DFT results

PET-OMat-S (machine-learned potential) run on ZrPtGe (space group P-6m2) finished: lowest optical phonon frequency at Γ (imaginary shown as negative) = 88.67 cm-1
GGA-PBEsol run on rhombohedral Hf2BiNaO6 (space group R3, No. 146) finished: lowest optical phonon frequency at Γ (imaginary shown as negative) = 105.0 cm-1, one-third of the trace of the high-frequency dielectric tensor = 5.087, static refractive index n(0) averaged over directions = 2.255, linear birefringence (e-ray index minus o-ray index) = -0.086
r²SCAN run on tetragonal Ag2BaBr8 (space group I422, No. 97), -1% uniaxial strain parallel to [110] (remark: doubtful: it relaxed to a cell whose proportions differ from the given one's by over 8%) finished: lowest optical phonon frequency at Γ (imaginary shown as negative) = 28.81 cm-1
r²SCAN run on monoclinic ordered In0.75Ga0.25P0.25Sb0.75 (space group Pm, No. 6), sheared by +1.5% between the [001] and [010] axes finished: lowest optical phonon frequency at Γ (imaginary shown as negative) = 30.95 cm-1
EAM (force field) run on Ni2Cu3Al3 (space group P-62m) finished: lowest optical phonon frequency at Γ (imaginary shown as negative) = 56.13 cm-1
HSE run on tetragonal Pt2PdFe (space group P4/mmm, No. 123), -0.75% uniaxial strain parallel to [110] finished: lowest optical phonon frequency at Γ (imaginary shown as negative) = 112.0 cm-1
r²SCAN run on SnGeSi6 (space group P-42m), +2.4% biaxial strain in the (001) plane finished: lowest optical phonon frequency at Γ (imaginary shown as negative) = 92.05 cm-1
r²SCAN run on MgCoNi2C (space group P4/mmm) finished: lowest optical phonon frequency at Γ (imaginary shown as negative) = 130.9 cm-1
r²SCAN run on Hf5Cr (space group P4/mmm) finished: lowest optical phonon frequency at Γ (imaginary shown as negative) = 55.14 cm-1
MACE-MPA-0 (machine-learned potential) run on cubic CrGe4 (space group Im-3m, No. 229) finished: lowest optical phonon frequency at Γ (imaginary shown as negative) = 40.80 cm-1
rVV10 run on trigonal ordered HfSe0.75S1.25 (space group P3m1, No. 156) finished: lowest optical phonon frequency at Γ (imaginary shown as negative) = 53.70 cm-1
GGA-PBEsol run on ScNi5 (space group F-43m), +0.8% biaxial strain in the (111) plane finished: lowest optical phonon frequency at Γ (imaginary shown as negative) = 97.65 cm-1
GGA-PBEsol run on orthorhombic ordered BaSe0.75Te0.25 (space group Pmmm, No. 47) finished: lowest optical phonon frequency at Γ (imaginary shown as negative) = 46.27 cm-1, average lattice thermal conductivity at 300 K = 3.962 W/(m·K), average κL at 300 K (isotopically pure) = 4.011 W/(m·K)
GGA-PBEsol run on Mn2GaSi (space group P4/mmm) finished: lowest optical phonon frequency at Γ (imaginary shown as negative) = 139.4 cm-1
r²SCAN run on L12 Mn3Ge finished: lowest optical phonon frequency at Γ (imaginary shown as negative) = 182.1 cm-1
Stillinger-Weber (force field) run on orthorhombic Zn2CdTe3 (space group C2221, No. 20) finished: lowest optical phonon frequency at Γ (imaginary shown as negative) = 62.75 cm-1